Calculated properties

crystal & system & theory & HSE06 band gap with 35% exact exchange [eV] & measured \\
\hline
chalcopyrite cadmium silicon phosphide & share: 35 & HSE06 with 35% exact exchange & 2.28 & band gap 2.1 eV (chalcopyrite, 77 K, pseudodirect) \\